Calculated properties

| crystal | symmetry | system | theory | remark | result | experiment |
|---|---|---|---|---|---|---|
| (10-10) Sr<sub>3</sub>CrTi<sub>2</sub>O<sub>9</sub> surface | P-3m1, #164 | a half-occupied layer of O termination above SrTiO, from the bulk band edges | HSE06 | - | ionization potential 7.21 eV | - |
| ordered Mg<sub>0.75</sub>Zn<sub>0.25</sub>Se | P-43m, #215 | neutral Se vacancy (VSe), Se-rich | r²SCAN+rVV10 | - | formation energy 4.31 eV | - |
| URhIn | P-62m | (10-10) surface, ending in U over Rh | r2SCAN | - | surface energy 1.24 J/m² | - |
| ZnMoTeO<sub>6</sub> | P2<sub>1</sub>2<sub>1</sub>2, #18 | Sb substitutional on Te (SbTe) | r²SCAN+rVV10 with HSE06 band edges | - | transition level above valence band (+1/-1) 1.98 eV; transition level below conduction band (+1/-1) 2.15 eV | - |
| (310) BaPt<sub>4</sub>Si<sub>4</sub> surface | I4/m, #87 | Si termination above Pt | r2SCAN | - | work function 3.86 eV | - |
| BaGa2Se4 | Cccm | Se vacancy, site 8l at 0.24 0.91 0, in the growth that favours it most | r²SCAN+rVV10 with HSE06 band edges | - | formation energy with Fermi level in mid gap 1.48 eV | - |
| beta-lead monoxide | Pbcm, #57 | O vacancy (VO), in the growth that favours it most | r²SCAN+rVV10 with HSE06 band edges | further charges may be stable | formation energy with Fermi level at valence band top (charge +2) -2.73 eV; formation energy with Fermi level at valence band top (charge +1) -0.79 eV; formation energy with Fermi level at valence band top (charge 0) 1.09 eV; formation energy with Fermi level at valence band top (charge -1) 4.47 eV; formation energy with Fermi level at valence band top (charge -2) 7.23 eV; formation energy with Fermi level at valence band top (charge -3) 10.27 eV | - |
| (100) Sc<sub>2</sub>V<sub>2</sub>O<sub>7</sub> surface | P-1, #2 | O termination above O and Sc | r²SCAN+U | - | outer atoms move out from slab middle (O) -0.01 Å | - |
| U2Co2Al | P4/mbm | (201) surface, ending in Co over U | r2SCAN | - | outer atoms move out from slab middle (Co) -0.64 Å | - |
| 2H-tungsten diselenide | - | N-vacancy pair (NSe–VW) | r2SCAN | - | transition level above valence band (-1/-2) 0.63 eV; transition level above valence band (-2/-3) 1.03 eV | - |
| TiNiSb | F-43m | - | r2SCAN | - | nearest neighbours (Ni–Sb) 2.56 Å; nearest neighbours (Ti–Ni) 2.56 Å | - |
| SrMg<sub>2</sub>Sb<sub>0.476</sub>As<sub>1.524</sub> | P-3m1, #164 | random solid solution | HSE06 | - | calculated band gap with spin-orbit coupling 1.65 eV; calculated least direct gap 2.26 eV; calculated gap bowing 0.34 eV; bowing with spin-orbit coupling 0.40 eV | - |
| wurtzite AlAs | P63mc | interstitial As, in the growth that favours it most | r²SCAN with HSE06 band edges | further charges may be stable | formation energy with Fermi level in mid gap 3.16 eV | - |
| Zr2Co2In | P4/mbm | dilute Fe solute | r2SCAN | it replaces Co; with a chemical potential of -0.11 eV for the replaced atom | heat of solution from its element 0.40 eV | - |
| CuCdGaS<sub>3</sub> | Cm, #8 | Si substitutional on Ga (SiGa) | r²SCAN with HSE06 band edges | - | transition level above valence band (+1/0) 1.39 eV; transition level below conduction band (+1/0) 0.02 eV | - |
| Ba2MgAl2As4 | C2/m | (001) surface, ending in Ba over As, from the bulk band edges | r²SCAN+rVV10 | The ionisation energy lies outside the usual range, so it may be wrong | electron affinity 0.87 eV | - |
| wurtzite ZnO | P63mc | Li on Zn's site | r²SCAN with HSE06 band edges | further charges may be stable | transition level above valence band (0/-1) 0.37 eV; transition level below conduction band (0/-1) 2.15 eV | ZnO (P63mc): defect level above the valence band 800 meV (for Li, deep acceptor), defect level above the valence band 0.15 eV (for Li, acceptor, shallow state, EPR) |
| Mg3MoN4 | Pmn21 | Mo vacancy | r²SCAN with HSE06 band edges | further charges may be stable | unpaired electrons (charge +3) 1; unpaired electrons (charge +2) 0.00; unpaired electrons (charge +1) 1; unpaired electrons (charge 0) 0.00; unpaired electrons (charge -1) 1; unpaired electrons (charge -2) 0.00 | - |
| (010) KAlH<sub>4</sub>P<sub>4</sub>O<sub>14</sub> surface | P-1, #2 | a half-occupied layer of KH<sub>2</sub> termination above O, from the bulk band edges | r²SCAN+rVV10 | - | ionization potential 6.82 eV | - |
| (112) alpha-cesium hydrogen difluoride surface | I4/mcm, #140 | F termination above Cs<sub>2</sub>H<sub>2</sub>F<sub>2</sub>, from the bulk band edges | HSE06 | - | electron affinity -0.15 eV | - |
| cesium hexachlorotungstate(V) (CsWCl<sub>6</sub>) | C2/c, #15 | (133)-oriented surface, 2 Cl (out of CsWCl<sub>6</sub>) termination above CsWCl<sub>4</sub> (out of CsWCl<sub>6</sub>) and CsWCl<sub>6</sub> | r²SCAN+U+rVV10 | - | calculated gap at face 1.19 eV | - |
| spinel zinc indate | - | O vacancy (VO), in the growth that favours it most | r²SCAN with HSE06 band edges | further charges may be stable | formation energy with Fermi level at valence band top (charge +2) -3.55 eV; formation energy with Fermi level at valence band top (charge +1) -1.32 eV; formation energy with Fermi level at valence band top (charge 0) 1.23 eV | - |
| (21-34) Sc<sub>3</sub>AlO<sub>6</sub> surface | R-3, #148 | ScO termination above ScO<sub>2</sub> | r2SCAN | - | outer atoms move out from slab middle (O) -0.02 Å; outer atoms move out from slab middle (Sc) -0.30 Å | - |
| PdSnS<sub>4</sub> | C2/m, #12 | - | r²SCAN+rVV10 | - | nearest neighbours (Pd–S) 2.40 Å; nearest neighbours (Sn–S) 2.55 Å | - |